Simulation summary

## cubic gallium antimonide, hydrogen interstitial defect (H(i)), charge -1, no free-carrier scattering, 1e20 defects/cm³
PBEsol (partly with r2SCAN force constants) + T-matrix and Boltzmann transport results
remark: the same calculation in r2SCAN missed its lab check on dopants that give free carriers; the defect's scattering is probably a little low; from a small supercell, whose images affect the defect strongly; the host's gap nearly or wholly closes in this functional
lattice thermal conductivity (LTC) at T = 200 K: 20.5 W/m·K
lattice thermal conductivity (LTC) at T = 400 K: 11.7 W/m·K
lattice thermal conductivity (LTC) at T = 600 K: 8.11 W/m·K

## zinc-blende indium arsenide, gadolinium atom occupying an indium lattice site (GdIn), neutral, 1e20 defects/cm³
PBEsol (partly with r2SCAN force constants) + T-matrix and Boltzmann transport results
remark: the same calculation in r2SCAN missed its lab check; the host's gap nearly or wholly closes in this functional
lattice thermal conductivity (LTC) at T = 200 K: 14.7 W/m·K
lattice thermal conductivity (LTC) at T = 400 K: 8.13 W/m·K
lattice thermal conductivity (LTC) at T = 600 K: 5.54 W/m·K

## cubic BAs (space group F-43m), interstitial Mo, neutral, 1e20 defects/cm³
r2SCAN + T-matrix and Boltzmann transport results
remark: this method missed its lab check
lattice thermal conductivity (LTC) at T = 200 K: 118 W/m·K
lattice thermal conductivity (LTC) at T = 400 K: 72.3 W/m·K
lattice thermal conductivity (LTC) at T = 600 K: 57.4 W/m·K

## ZnInGaO4 (space group R3m), Ag on Ga's site, ordered model, neutral, 1e20 defects/cm³, averaged over directions
HSE06 (partly with r2SCAN force constants) + T-matrix and Boltzmann transport results
remark: the same calculation in r2SCAN missed its lab check; the real, disordered material conducts heat much less well
lattice thermal conductivity (LTC) at T = 200 K: 31.8 W/m·K
lattice thermal conductivity (LTC) at T = 400 K: 14.5 W/m·K
lattice thermal conductivity (LTC) at T = 600 K: 9.46 W/m·K

## rutile tin dioxide, gallium atom occupying a tin lattice site (GaSn), charge +1, no free-carrier scattering, 1e20 defects/cm³, averaged over directions
PBEsol (partly with r2SCAN force constants) + T-matrix and Boltzmann transport results
remark: the same calculation in r2SCAN missed its lab check on dopants that give free carriers; the defect's scattering is probably a little low
lattice thermal conductivity (LTC) at T = 200 K: 36.8 W/m·K
lattice thermal conductivity (LTC) at T = 400 K: 20.0 W/m·K
lattice thermal conductivity (LTC) at T = 600 K: 13.8 W/m·K

## AlSb (space group F-43m), Fe on Al's site, charge -1, 4 unpaired electrons, no free-carrier scattering, 1e20 defects/cm³
r2SCAN + T-matrix and Boltzmann transport results
remark: this method missed its lab check on dopants that give free carriers; the defect's scattering is probably a little low; leaves out scattering by the defect's spin or reorientation
lattice thermal conductivity (LTC) at T = 200 K: 45.7 W/m·K
lattice thermal conductivity (LTC) at T = 400 K: 25.9 W/m·K
lattice thermal conductivity (LTC) at T = 600 K: 17.8 W/m·K